First-principles data

formula	case	method	remark	initial-state energy (molecule next to the bond) referenced to the free gas and the bare glass [eV]
a-SiOₓ (x = 1.5, Si44O66 model)	reaction Si-O + HF → Si-F + H-O of one molecule with one Si-O bond, at one 1.66 Å bond picked for a low transition state, with the attacked Si bonded to 3 O and 1 Si, and the leaving O to 2 Si at an angle of 121° to the bond	r²SCAN on r²SCAN+rVV10 geometries	not checked against measurements; the glass is a bond-switching model	-0.40
amorphous Si36N22C28H54 (SiCN:H, [H] = 39 at.%)	reaction Si-N + CH3OH → Si-OCH3 + H-N of one molecule with one Si-N bond, at one 1.72 Å bond picked as typical, with the attacked Si bonded to 2 N and 2 C, and the leaving N to 3 Si at angles of 113° and 121° to the bond	r²SCAN+rVV10	not checked against measurements; the glass is a bond-switching model	-0.59
amorphous hydrogenated silicon carbide (a-SiC:H) containing 42 at.% hydrogen (Si40C44H60 model)	reaction Si-Si + NH3 → Si-NH2 + H-Si of one molecule with one Si-Si bond, at one 2.21 Å bond picked as typical, with the attacked Si bonded to 1 H, 2 C and 1 Si, and the leaving Si to 3 C and 1 Si at angles of 88°, 100° and 115° to the bond	r²SCAN on r²SCAN+rVV10 geometries	not checked against measurements; the glass is a bond-switching model	0.18
carbon-bridged OSG (SiCOH) with bridging CH2:O = 1:3 (model Si32C16O48H32)	reaction Si-C + H2 → Si-H + H-C of one molecule with one Si-C bond, at one 1.87 Å bond picked as typical, with the attacked Si bonded to 1 O and 3 C, and the leaving C to 2 H and 2 Si at angles of 109°, 110° and 116° to the bond	rev-vdW-DF2 on r²SCAN+rVV10 geometries	not checked against measurements; the glass is a bond-switching model	-0.08
BPSG (Si28B6P4O75 model, Si:B:P = 14:3:2)	reaction B-O + NH3 → B-NH2 + H-O of one molecule with one B-O bond, at one 1.38 Å bond picked for a low transition state, with the attacked B bonded to 3 O, and the leaving O to 1 B and 1 P at an angle of 140° to the bond	PBE0-D3(BJ) on r²SCAN+rVV10 geometries	not checked against measurements; the glass is a bond-switching model	-0.89
Si4O5N2 (amorphous)	reaction Si-N + H2O → Si-OH + H-N of one molecule with one Si-N bond, at one 1.73 Å bond picked as typical, with the attacked Si bonded to 2 O and 2 N, and the leaving N to 3 Si at angles of 131° and 131° to the bond	r²SCAN+rVV10	not checked against measurements; a learned potential made the glass	-0.70
Si2N2O (amorphous)	reaction Si-O + HF → Si-F + H-O of one molecule with one Si-O bond, at one 1.63 Å bond picked for a low transition state, with the attacked Si bonded to 3 O and 1 N, and the leaving O to 2 Si at an angle of 122° to the bond	rev-vdW-DF2 on r²SCAN+rVV10 geometries	not checked against measurements; a learned potential made the glass	-0.52
organosilica glass (SiCOH) with Si:CH3 = 3:1 (model composition Si30C10O55H30)	reaction Si-CH3 + NH3 → Si-NH2 + CH4 of one molecule with one Si-CH3 bond, at one 1.83 Å bond picked as typical, with the attacked Si bonded to 3 O and 1 C, and the leaving C to 3 H and 1 Si at angles of 110°, 111° and 111° to the bond	rev-vdW-DF2 on r²SCAN+rVV10 geometries	not checked against measurements; the glass is a bond-switching model	-0.37
Hf2Si2O5N2 (amorphous)	reaction Hf-N + NH3 → Hf-NH2 + H-N of one molecule with one Hf-N bond, at one 2.33 Å bond picked as typical, with the attacked Hf bonded to 6 O and 1 N, and the leaving N to 1 Si and 3 Hf at angles of 90°, 101° and 114° to the bond	r²SCAN on r²SCAN+rVV10 geometries	not checked against measurements; a learned potential made the glass; other bonds change too; the search is unsure in glasses with a metal; includes a lasting rearrangement of the glass	0.86
a-SiOₓ (x = 1.75, Si40O70 model)	reaction Si-O + H2O → Si-OH + H-O of one molecule with one Si-O bond, at one 1.62 Å bond picked as typical, with the attacked Si bonded to 4 O, and the leaving O to 2 Si at an angle of 127° to the bond	r²SCAN on r²SCAN+rVV10 geometries	not checked against measurements; the glass is a bond-switching model	-0.26
fluorinated silicate glass (SiOF) containing 7 at.% F (Si36F8O68 cell)	reaction Si-O + H2O → Si-OH + H-O of one molecule with one Si-O bond, at one 1.62 Å bond picked for a low transition state, with the attacked Si bonded to 1 F and 3 O, and the leaving O to 2 Si at an angle of 135° to the bond	r²SCAN+rVV10	not checked against measurements; the glass is a bond-switching model	-0.43
Al2O3 (amorphous)	reaction Al-O + HBr → Al-Br + H-O of one molecule with one Al-O bond, at one 1.74 Å bond picked as typical, with the attacked Al bonded to 4 O, and the leaving O to 3 Al at angles of 114° and 116° to the bond	r²SCAN on r²SCAN+rVV10 geometries	not checked against measurements; a learned potential made the glass; other bonds change too; the search is unsure in glasses with a metal	2.07
hydrogenated amorphous silicon nitride (SiN:H) with 20% H (modelled as Si44N62H26)	reaction Si-H + HBr → Si-Br + H2 of one molecule with one Si-H bond, at one 1.48 Å bond picked as typical, with the attacked Si bonded to 1 H and 3 N, and the leaving H to 1 Si	r²SCAN on r²SCAN+rVV10 geometries	not checked against measurements; the glass is a bond-switching model	0.76
amorphous SiO2 with one OH group to six Si (modelled as Si36O75H6)	reaction Si-O + H2 → Si-H + H-O of one molecule with one Si-O bond, at one 1.63 Å bond picked for a low product, with the attacked Si bonded to 4 O, and the leaving O to 2 Si at an angle of 125° to the bond	r²SCAN on r²SCAN+rVV10 geometries	not checked against measurements; the glass is a bond-switching model	0.29
low-density a-SiO2	reaction Si-O + HF → Si-F + H-O of one molecule with one Si-O bond, at one 1.62 Å bond picked as typical, with the attacked Si bonded to 4 O, and the leaving O to 2 Si at an angle of 125° to the bond	PBE0-D3(BJ) on r²SCAN+rVV10 geometries	not checked against measurements; the glass is a bond-switching model	0.03
HfSiO4 (amorphous)	reaction Hf-O + H2 → Hf-H + H-O of one molecule with one Hf-O bond, at one 2.07 Å bond picked as typical, with the attacked Hf bonded to 6 O, and the leaving O to 1 Si and 2 Hf at angles of 100° and 141° to the bond	PBE0-D3(BJ) on r²SCAN+rVV10 geometries	not checked against measurements; a learned potential made the glass; the search is unsure in glasses with a metal	0.14
amorphous Si46N32C26H28 (SiCN:H, [H] = 21 at.%)	reaction Si-N + HF → Si-F + H-N of one molecule with one Si-N bond, at one 1.79 Å bond picked for a low product, with the attacked Si bonded to 1 H and 3 N, and the leaving N to 3 Si at angles of 89° and 120° to the bond	rev-vdW-DF2 on r²SCAN+rVV10 geometries	not checked against measurements; the glass is a bond-switching model; this glass's gap and easiest reactions may be those of defects	-0.64
amorphous SiOCN (hydrogen content 11 at.%, cell composition Si40O40N18C10H14)	reaction Si-N + H2O → Si-OH + H-N of one molecule with one Si-N bond, at one 1.73 Å bond picked as typical, with the attacked Si bonded to 2 O, 1 N and 1 C, and the leaving N to 3 Si at angles of 116° and 118° to the bond	rev-vdW-DF2 on r²SCAN+rVV10 geometries	not checked against measurements; the glass is a bond-switching model	-0.58
carbon-doped oxide (SiCOH) with two CH3 for every three Si (amorphous Si27C18O45H54 model)	reaction Si-CH3 + HCl → Si-Cl + CH4 of one molecule with one Si-CH3 bond, at one 1.85 Å bond picked for a low product, with the attacked Si bonded to 3 O and 1 C, and the leaving C to 3 H and 1 Si at angles of 111°, 111° and 111° to the bond	PBE0-D3(BJ) on r²SCAN+rVV10 geometries	not checked against measurements; the glass is a bond-switching model	-0.28
P-doped amorphous SiO2 (PSG) with eight Si atoms for every P atom (simulation cell Si32P4O74)	reaction P-O + HCl → P-Cl + H-O of one molecule with one P-O bond, at one 1.57 Å bond picked as typical, with the attacked P bonded to 4 O, and the leaving O to 1 P and 1 Si at an angle of 122° to the bond	r²SCAN+rVV10	not checked against measurements; the glass is a bond-switching model	-0.47
hydrogen-free a-SiOC containing 9 at.% carbon (Si42C10O64 cell)	reaction Si-O + H2 → Si-H + H-O of one molecule with one Si-O bond, at one 1.61 Å bond picked as typical, with the attacked Si bonded to 4 O, and the leaving O to 2 Si at an angle of 129° to the bond	rev-vdW-DF2 on r²SCAN+rVV10 geometries	not checked against measurements; the glass is a bond-switching model	0.38
amorphous SiBCN (hydrogen content 8 at.%, cell composition Si28B24N54C8H10)	reaction B-C + H2O → B-OH + H-C of one molecule with one B-C bond, at one 1.6 Å bond picked as typical, with the attacked B bonded to 2 N and 1 C, and the leaving C to 4 B at angles of 108°, 118° and 119° to the bond	rev-vdW-DF2 on r²SCAN+rVV10 geometries	not checked against measurements; the glass is a bond-switching model; this glass's gap and easiest reactions may be those of defects	-0.47
HfAl2O5 (amorphous)	reaction Al-O + NH3 → Al-NH2 + H-O of one molecule with one Al-O bond, at one 1.83 Å bond picked for a low transition state and for a low product, with the attacked Al bonded to 4 O, and the leaving O to 2 Al and 1 Hf at angles of 109° and 132° to the bond	rev-vdW-DF2 on r²SCAN+rVV10 geometries	not checked against measurements; a learned potential made the glass; other bonds change too; the search is unsure in glasses with a metal	0.55
TiO2 (amorphous)	reaction Ti-O + H2O → Ti-OH + H-O of one molecule with one Ti-O bond, at one 1.92 Å bond picked as typical, with the attacked Ti bonded to 6 O, and the leaving O to 3 Ti at angles of 97° and 155° to the bond	r²SCAN on r²SCAN+rVV10 geometries	not checked against measurements; a learned potential made the glass; other bonds change too; the search is unsure in glasses with a metal	0.63